Calculated properties

Cs2KZrOH5 [I4mm]
functional: DFT (r2SCAN)
min. optical phonon freq. at Γ (imag. as negative): 57.64 1/cm
mean high-frequency relative permittivity: 2.995
directionally averaged long-wavelength refractive index: 1.731
optical anisotropy Δn (ne − no): 0.006

indium(III) phosphate (InPO4) [I-4, No. 82]
functional: hybrid DFT (HSE06)
effective mass of electrons: 0.60 m_e

rock-salt calcia [Fm-3m, No. 225], +5.4% shear strain between [110] and [001]
functional: PBEsol+D3(BJ)
static dielectric constant ε0: 14.8
measured: unstrained CaO (NaCl type, Fm-3m): static permittivity 11.8

Ag2Cs3I [P4/mmm, No. 123]
functional: SevenNet-l3i5 (machine-learned potential)
C44: 2.76 GPa
Poisson's ratio (Hill): 0.337
longitudinal sound velocity vl (polycrystalline): 1.925 km s⁻¹
transverse elastic wave velocity in the polycrystal: 0.955 km s⁻¹
elastic-constant Debye temperature TD: 88.42 K